HgZn3O4 (space group Pm)
functional: DFT (r2SCAN)
ρ_calc: 7.33 g/cm^3
energy above the convex hull of competing phases: 79 meV per atom
cohesive energy per atom: 3.28 eV/atom